{"compound": "zinc-blende GaP", "space_group": "F-43m", "system": "vacancy of Ga next to a vacancy of P, charge +2, spin 1, about Cs symmetry, nucleus: P with 4 Ga at 2.36 to 2.38 Å, 6.61 Å from the atom with the most spin, mean of 2 alike", "method": "DD-PBE0 on HSE06 geometries", "remark": "the isotropic part lacks core polarization", "³¹P isotropic hyperfine interaction a_iso [MHz]": 10.4, "dipolar ³¹P hyperfine coupling T (A∥ = A_iso + 2T) [MHz]": 8.65}